[r2SCAN+D4] Na₃SI (R3, rhombohedral), keeping the Ag₃SI lattice: hole mass (harmonic mean over directions) = 0.843 m_e
[GGA-PBEsol] Pb₂SbNbO₆ (Amm2, orthorhombic), +1.6% (001) biaxial strain (remark: doubtful): hole mass (harmonic mean over directions) = 0.981 m_e
[revPBE+D3(BJ)] MgGeO₂ (P4mm, tetragonal): hole mass (harmonic mean over directions) = 1.202 m_e
[GGA-PBEsol] HfSn3O8 (Cmmm), at 3 GPa: hole mass (harmonic mean over directions) = 0.992 m_e
[PBE+U] Cu4NBr (P-43m): hole mass (harmonic mean over directions) = 0.916 m_e
[GGA-PBEsol] Na2LiAlH6 (Fm-3m), +1% uniaxial strain along [110] (remark: doubtful): hole mass (harmonic mean over directions) = 0.600 m_e
[GGA-PBEsol] LaScBr₄Cl₂ (Pm, monoclinic), -0.75% axial strain in the [001] direction (remark: doubtful): hole mass (harmonic mean over directions) = 1.576 m_e
[GGA-PBE] Ba2TiSnO6 (P4/mmm) (remark: doubtful): hole mass (harmonic mean over directions) = 1.305 m_e
[WC] Al₄PAs₃ (Pmm2, orthorhombic): hole mass (harmonic mean over directions) = 0.277 m_e
[WC] GaTe, two-dimensional structure: hole mass (harmonic mean over directions) = 2.021 m_e
[AM05] InAl₄N₅ (R3̄m, rhombohedral), -2.25% (0001) biaxial strain: hole mass (harmonic mean over directions) = 0.689 m_e, energy relative to the unstrained cell = 18.72 meV/atom, mean in-plane stress, positive in tension = -15.29 GPa
[PBEsol+U] SrPbTi2O6 (I4mm) (remark: doubtful): hole mass (harmonic mean over directions) = 0.899 m_e
[LDA] Na2TaNbO6 (R3) (remark: doubtful): hole mass (harmonic mean over directions) = 3.088 m_e
[PBE+rVV10L+U] WMoO₆ (Pmm2, orthorhombic), +1.5% axial strain along [001] at fixed cross-section (remark: doubtful): hole mass (harmonic mean over directions) = 1.681 m_e
[GLLB-SC] SrC₂N₂S₂ (C2/c, monoclinic) (remark: doubtful): hole mass (harmonic mean over directions) = 1.722 m_e
[GGA-PBEsol] Pb10S9Se (C2/m) (remark: doubtful): hole mass (harmonic mean over directions) = 0.121 m_e
[r²SCAN] ZrSSe, two-dimensional structure, under an in-plane biaxial strain of +1%: hole mass (harmonic mean over directions) = 0.227 m_e
[PBE+D3(BJ)] Sn₂S₃Se (P3m1, trigonal), -0.5% (0001) biaxial strain: hole mass (harmonic mean over directions) = 0.536 m_e, energy relative to the unstrained cell = 0.581 meV/atom, mean in-plane stress, positive in tension = -0.708 GPa
[GGA-PBEsol] KLiTa₂O₆ (R3, rhombohedral) (remark: doubtful): hole mass (harmonic mean over directions) = 1.941 m_e
[optB88-vdW] Pb₈S₃Se₅ (Pm, monoclinic), +0.8% (001) biaxial strain (remark: doubtful): hole mass (harmonic mean over directions) = 0.142 m_e
[LDA] rutile TiO₂ (P4₂/mnm, tetragonal): hole mass (harmonic mean over directions) = 2.703 m_e [experiment: TiO2 (anatase, I41/amd): hole mass 0.8 m_e (298 K)]
[GGA-PBE] InScN₂ (P3m1, trigonal), keeping the InAlN₂ lattice (remark: doubtful): hole mass (harmonic mean over directions) = 0.931 m_e
[PBE+D3(BJ)] WMo₃S₈ (Imm2, orthorhombic), -1% (010) biaxial strain: hole mass (harmonic mean over directions) = 0.737 m_e, energy relative to the unstrained cell = 3.417 meV/atom, mean in-plane stress, positive in tension = -2.990 GPa
[rev-vdW-DF2] ZrTi₃O₈ (C222, orthorhombic), +1% axial strain in the [010] direction (remark: doubtful): hole mass (harmonic mean over directions) = 2.741 m_e
[GGA-PBEsol] KNaNiF4 (I4mm): hole mass (harmonic mean over directions) = 1.241 m_e, largest spin moment on one atom = 1.706 μB
[LDA] Al₂InN₃ (P3̄m1, trigonal) (remark: doubtful): hole mass (harmonic mean over directions) = 0.757 m_e
[GGA-PBE] BiSeCl (Pnma, orthorhombic), +1.12% shear deformation between [010] and [001]: hole mass (harmonic mean over directions) = 1.024 m_e
[RPBE] ZrSn₃C₄ (P4̄3m, cubic), +0.5% axial strain in the [001] direction (remark: doubtful): hole mass (harmonic mean over directions) = 0.725 m_e
[GGA-PBEsol] In₃GaP₄ (R3m, rhombohedral): hole mass (harmonic mean over directions) = 0.135 m_e
[PW91] SrCaZr2O6 (P4/mmm) (remark: doubtful): hole mass (harmonic mean over directions) = 1.225 m_e
[r2SCAN+D3(BJ)] InGaAl2N4 (P-42m), +2.25% shear strain between [110] and [001]: hole mass (harmonic mean over directions) = 0.532 m_e, energy relative to the unstrained cell = 2.636 meV/atom, shear stress = 3.205 GPa
[r2SCAN+rVV10] SnZnTe₂ (P6̄m2, hexagonal): hole mass (harmonic mean over directions) = 0.628 m_e